At the M05-2X level, a neutral Hᵢ center in ordered CaSe₀.₈Te₀.₂ [I4/m] (periodic cell with 30 atoms) (remark: doubtful) shows a computed max. energy gap near EF of 3.837 eV.
According to r²SCAN, AlGa₂BP₄ [P3m1] has a computed max. energy gap near EF of 0.934 eV and a computed E_gap (HOMO-LUMO) of 0.934 eV.
At the AM05 level, a neutral Cuᵢ center in AlInCaF₆ [P312] (periodic cell with 27 atoms) shows a computed max. energy gap near EF of 1.292 eV and a computed E_gap (HOMO-LUMO) of 0.268 eV.
According to r²SCAN, Hf substituting for Al in AlN [F-43m] (12.5% Hf) has a computed max. energy gap near EF of 3.842 eV and a computed E_gap (HOMO-LUMO) of 0.000 eV. As measured, undoped AlN (zinc blende, F-43m) has a band gap of 5.34 eV (indirect).
At the HSE06 level, a neutral Liᵢ center in hexagonal LaH₃O₃ [P6₃/m] (periodic cell with 28 atoms) shows a computed max. energy gap near EF of 3.951 eV, a computed E_gap (HOMO-LUMO) of 0.894 eV, a total spin moment ms of the cell of 1 Bohr magnetons and a largest single-site spin moment (m_max) of 0.025 Bohr magnetons.
According to HSE06, Cd2GeSiP4 [I-4] has a computed max. energy gap near EF of 2.082 eV and a computed E_gap (HOMO-LUMO) of 2.082 eV.
According to HSE06, ordered InP₀.₅As₀.₂₅Sb₀.₂₅ [Cm] has a computed max. energy gap near EF of 0.410 eV and a computed E_gap (HOMO-LUMO) of 0.410 eV.
At the r2SCAN+D3(BJ)-ATM level, As substituting for P in CuPN2 [I-42d] (1 in 10) shows a computed max. energy gap near EF of 2.072 eV and a computed E_gap (HOMO-LUMO) of 2.072 eV.
At the HISS level, Pb₇S₂Se₂Te₃ [C2/m] shows a computed max. energy gap near EF of 1.044 eV and a computed E_gap (HOMO-LUMO) of 1.044 eV.
At the PBEsol level, a Cd_Si center in Mg₂SiO₄ [Cmc2₁] (site fraction 1/10) shows a computed max. energy gap near EF of 4.283 eV and a computed E_gap (HOMO-LUMO) of 0.000 eV. As measured, undoped Mg2SiO4 (forsterite, Pnma) has a band gap of 8.7 eV (300 K, normal-incidence specular reflectance).
According to LDA, Li3H3N2 [Pm] has a computed max. energy gap near EF of 1.847 eV and a computed E_gap (HOMO-LUMO) of 1.847 eV.
At the HSE06 level, a neutral Va_Te center (site 3 of 4) in ordered Cd₀.₆Zn₀.₄Se₀.₂Te₀.₈ [R3m] (periodic cell with 40 atoms) shows a computed max. energy gap near EF of 1.548 eV and a computed E_gap (HOMO-LUMO) of 1.548 eV.
At the r²SCAN level, MnCa₂O₄ [Cmce] (remark: not the ground state) shows a computed max. energy gap near EF of 1.124 eV and a computed E_gap (HOMO-LUMO) of 1.124 eV.
At the HSE06 level, La₃NTe₃ [C2/m] shows a computed max. energy gap near EF of 1.761 eV and a computed E_gap (HOMO-LUMO) of 1.761 eV.
According to BEEF-vdW, a S_Br center in InBa₃Se₄Br [Fmmm] (site fraction 1/4) has a computed max. energy gap near EF of 2.440 eV and a computed E_gap (HOMO-LUMO) of 0.000 eV.
According to r2SCAN0, a Sb_Cd center in tetragonal CdCu₂GeSe₄ (site fraction 1/5) (remark: doubtful) has a computed max. energy gap near EF of 1.650 eV. Experimentally, undoped CdCu2GeSe4 (α, stannite type, I-42m) has a band gap of 1.2 eV.
At the r2SCAN0 level, a neutral Sb_P center in ordered AlP₀.₂As₀.₄Sb₀.₄ [R3m] (periodic cell with 70 atoms) shows a computed max. energy gap near EF of 2.289 eV and a computed E_gap (HOMO-LUMO) of 2.289 eV.
At the LAK level, In₂B₅N₇ [Cm] shows a computed max. energy gap near EF of 1.104 eV and a computed E_gap (HOMO-LUMO) of 1.104 eV.
According to HSE06, As substituting for O (site 3 of 3) in Ba2LaRuO6 [P-1] (1 in 18) (remark: not the ground state; doubtful) has a computed max. energy gap near EF of 0.615 eV.
At the HSE06 level, chalcopyrite CuAlS2 [I-42d] shows a computed max. energy gap near EF of 3.146 eV and a computed E_gap (HOMO-LUMO) of 3.146 eV. Experimentally, it has a band gap of 3.35 eV (chalcopyrite).
According to HSE06, a neutral Seᵢ center in ordered Sn₀.₂Ge₀.₈S₀.₂Se₀.₈ [Cm] (periodic cell with 30 atoms) has a computed max. energy gap near EF of 0.364 eV and a computed E_gap (HOMO-LUMO) of 0.364 eV.
According to r2SCAN+D4, a S_Te center (site 2 of 2) in ordered BaSe₀.₂₅Te₀.₇₅ [Pmmm] (site fraction 1/12) has a computed max. energy gap near EF of 2.003 eV and a computed E_gap (HOMO-LUMO) of 2.003 eV.
At the HSE06 level, Sn₃Ba₄O₁₀ [I4/mmm] shows a computed max. energy gap near EF of 3.220 eV and a computed E_gap (HOMO-LUMO) of 3.220 eV.
According to r²SCAN, a Sb_Bi center in BiAuNa₂ [Cmcm] (site fraction 1/8) has a computed max. energy gap near EF of 0.553 eV and a computed E_gap (HOMO-LUMO) of 0.553 eV.
According to HISS+SOC, a neutral Bi_In center (site 3 of 3) in In₃BiSb₂Te₉ [P1] (periodic cell with 30 atoms) has a computed max. energy gap near EF of 0.327 eV and a computed E_gap (HOMO-LUMO) of 0.327 eV.
At the r²SCAN level, a two-dimensional crystal of ordered PtS₁.₅Se₀.₅ shows a computed max. energy gap near EF of 1.815 eV and a computed E_gap (HOMO-LUMO) of 1.815 eV.
According to MS-B86bl, SnSrO₃ [P2₁/m] has a computed max. energy gap near EF of 2.815 eV and a computed E_gap (HOMO-LUMO) of 2.815 eV. As measured, SnSrO3 (perovskite, Pnma) has an optical gap of 4.06 eV.
At the DSH level, a neutral Cu_As center in CuAsO₄ [C2/c] (periodic cell with 36 atoms) (remark: doubtful: the cells may be in different spin or electronic states, so their differences needn't come from the stated change) shows a computed max. energy gap near EF of 1.882 eV and a computed E_gap (HOMO-LUMO) of 1.882 eV.
At the r²SCAN level, Cu2InGaS4 [I-42m] shows a computed max. energy gap near EF of 0.608 eV and a computed E_gap (HOMO-LUMO) of 0.608 eV.
At the r²SCAN level, GaSc₂YN₄ [Pm] shows a computed max. energy gap near EF of 2.218 eV and a computed E_gap (HOMO-LUMO) of 2.218 eV.
At the r²SCAN level, a neutral O interstitial in BaSc2Se4O12 [P-1] (38-atom cell) shows a computed max. energy gap near EF of 4.282 eV and a computed E_gap (HOMO-LUMO) of 4.282 eV.
At the WC level, Ag substituting for Si in MgCu2SiSe4 [Pmn21] (1 in 4) shows a computed max. energy gap near EF of 0.966 eV and a computed E_gap (HOMO-LUMO) of 0.000 eV.